First-principles data

According to rMS-RPBEl, LaPt₄Zn₂ [I4/mmm] (remark: doubtful: it includes the strain energy of another functional's geometry) has a formation enthalpy of -0.63 eV atom⁻¹.